Ga8SnGeO16 (space group P-1, triclinic), biaxially strained by -2% in the (010) plane
functional: HSE06@PBE
calculated smallest direct gap: 4.162 eV

GaYN2 (space group Cm)
functional: PBE
calculated smallest direct gap: 1.256 eV

Zn2SeTe (space group P3m1, trigonal), 4 GPa
functional: HSE06@PBE
calculated smallest direct gap: 1.503 eV
experimental value: ZnSe0.5Te0.5 (alloy, F-43m) at ambient pressure: band gap 2.12 eV

CsSrF3 (space group Pm-3m, cubic)
functional: LDA
calculated smallest direct gap: 6.293 eV

BiAsSTe2, sheet, on the lattice of BiSbSTe2
functional: HSE06@PBE
calculated smallest direct gap: 1.444 eV

ScGaAlN3 (space group Imm2, orthorhombic)
functional: RPBE
calculated smallest direct gap: 2.016 eV

Cs2NaAuCl6 (space group I4/mmm, tetragonal), +2.4% biaxial strain parallel to (110), zero out-of-plane strain
functional: PBEsol
calculated smallest direct gap: 1.097 eV

WMoO6 (space group P4/mmm, tetragonal)
functional: r²SCAN
calculated smallest direct gap: 0.531 eV